Calculated properties

Compound  Space group  System  Theory  Remark  Result
Cs2NaVF6  R-3m, rhombohedral  -  r2SCAN  doubtful: the run may have ended in a false, metastable or unconverged electronic or spin state  calculated largest spacing between adjacent energy levels near the Fermi level 4.050 eV; calculated highest occupied to lowest unoccupied eigenvalue gap 0.000 eV
Ni13Au3  Amm2, orthorhombic  -  TM  doubtful: the average over energy may be far from the value at the Fermi level itself, and can even change the other way  spin polarization near E_F -69.35 %
TiTa2Ru5Al2  P4/mmm  Fe substituting for Ru (next to 8 Al), 20% Fe  WC  -  near-Fermi-level density of states (DOS, window half-width ≈ 0.4 eV) 0.573 states/eV per atom
Ba4ZnAg2Al  Pmm2  -  PET-OMat-S (machine-learned potential)  -  Debye temperature derived from elastic moduli 122.3 K
FePd2Cu  -  (100)-oriented film, ~8 Å slab cut parallel to {110} of the tetragonal parent structure, with Ni occupying the outermost Cu sites  HSE06  -  calculated E_gap 0.00 eV
hexagonal cadmium(II) telluride  -  S at the Te position, 1 out of 18  HSE06  -  lattice parameter a 4.610 Å; lattice constant c 7.551 Å; average nearest-neighbor distance at the 4-coordinate dopant site 2.605 Å; per-atom volume change ΔV/V_0 -1.763 %
Ga2GeO5  Cmcm, orthorhombic  -  LDA  doubtful: it includes the strain energy of another functional's geometry  formation energy -2.03 eV atom⁻¹
TaMnRh6  P4/mmm, tetragonal  -  LDA  -  near-Fermi-level density of states (DOS, window half-width ≈ 0.4 eV) 0.991 states/eV per atom; spin polarization near E_F 25.72 %; largest local magnetic moment (spin contribution) 2.988 μ_B
YCd2SbO6  R3, rhombohedral  P at the Sb position, 1 out of 4  PBEsol  -  substitutional energy -0.77 eV
SrMg4Ga2  Cmmm  (100) surface, 4.5 Å film  optB88-vdW  doubtful: it includes the strain energy of another functional's geometry  γ_surf 0.83 J/m^2
CaSnSe2  P4/mmm  -  HSE06  doubtful  ΔE_mix vs. Fm-3m SnSe and Fm-3m CaSe 0.757 meV atom⁻¹
Sc3Cu(010) surface  Pnma, orthorhombic  8.7 Å thick layer  HSE06  -  calculated E_gap 0.00 eV
L12 Pt3In  -  Rh at the In position, 1 out of 8  MACE-MPA-0 (machine-learned potential)  -  substitutional energy 1.84 eV
TiTa2Mo  Immm, orthorhombic  -  PET-MAD-S 1.6 (machine-learned potential)  -  softest optical mode frequency at q = 0 (negative if unstable) 119.0 cm^-1
ordered TaTe2.5Se1.5  Pm, monoclinic  -  r2SCAN  -  formation energy -0.38 eV atom⁻¹
CoSn2  I4/mcm  Nb substituting for Sn, 1 in 16  HSE06  -  near-Fermi-level density of states (DOS, window half-width ≈ 0.4 eV) 0.350 states/eV per atom
La4Ni3Sb8  P-4m2, tetragonal  neutral Ni vacancy (site 2 of 3), 30-atom supercell, referenced to the pure elements  PBEsol  -  formation enthalpy 0.31 eV
In3Se2S2  C2/m, monoclinic  -  PBEsol  -  bulk modulus K 46 GPa
SnGe2Si3N8  R-3m  neutral Sn-on-Si antisite, 28-atom cell, from the pure elements  MS1  doubtful: it includes the strain energy of another functional's geometry  formation enthalpy 4.42 eV
HgFeC4N4S4  I-4, tetragonal  neutral C antisite on the N site, 28-atom supercell, referenced to the pure elements  HSE06  doubtful: it includes the strain energy of another functional's geometry  formation enthalpy 2.91 eV
BaPdNiZn  R3m  -  N12  doubtful: it includes the strain energy of another functional's geometry  formation energy -0.28 eV atom⁻¹
Mg3Y2Si3N8  Pm  neutral Y interstitial, 32-atom cell, from the pure elements  SevenNet-l3i5+D3(BJ) (machine-learned potential)  -  formation enthalpy 2.35 eV
ScCu4P2(11-20) surface  R-3m, rhombohedral  9.8 Å thick layer  HSE06  -  near-Fermi-level density of states (DOS, window half-width ≈ 0.2 eV) 0.215 states/eV per atom
Ag13In3  Amm2, orthorhombic  neutral In antisite on the Ag site (site 4 of 7), 32 atoms per supercell  WC  -  near-Fermi-level density of states (DOS, window half-width ≈ 0.4 eV) 0.272 states/eV per atom